Simulation summary

amorphous InGaZnO₄ with a surface OH density of 6.9 nm⁻², surface Zn atom (bonded to 4 O; 2.5 Å below the adsorbate-free surface's top heavy atom) beside reacted ClF3 (split into ClF2O (with O from the slab, on In) and F (on In)), adsorbed at an areal density of 0.86/nm²
functional: r2SCAN+rVV10
remark: one small patch, and a learned potential made the glass; the surface is metastable, as it has a lower form; other products may be lower
smallest bond length d(Zn–O): 1.86 angstrom
Zn-O bond length (max): 2.07 angstrom